First-principles data

Within HSE06 (partly with r²SCAN force constants) + T-matrix and Boltzmann transport, W_Si in zinc-blende silicon carbide (charge state +2, free-carrier scattering neglected) (remark: the same calculation in r2SCAN missed its lab check on dopants that give free carriers; the defect's scattering is probably a little low; from a small supercell, whose images affect the defect strongly) is found to have a critical defect density nc for a 10% loss of lattice thermal conductivity (LTC) at 300 K of 1e+18 cm⁻³ and a critical defect density nc for a 50% loss of lattice thermal conductivity (LTC) at 300 K of 2.9e+19 cm⁻³.